Computed values

TiN(111), with a full layer of O in the places of the next N, and H on one O in three versus amorphous HfO2 with 6.7 OH per nm², initial uptake of MoO2Cl2 after the inhibitor (dimethylamino)trimethylsilane (100 Pa; a full layer wherever it stays), precursor at 10 Pa | transition-state theory on r2SCAN+rVV10 (no better than guessing on published processes) (remark: this method missed its lab check on sticking probabilities; first steps on ideal surfaces, not a film's selectivity; one patch of a glass that a learned potential made; the limits are for a further step that takes 1 s or no time; this approach missed its lab check on selectivity; uptake on oxidised TiN is rough) | lower-bound estimate of the decadic logarithm of the uptake-rate ratio of oxidised TiN to HfO<sub>2</sub> at 250 °C 0.5 | upper limit of lg(R_TiN,ox/R_HfO<sub>2</sub>) at T = 250 °C 2.0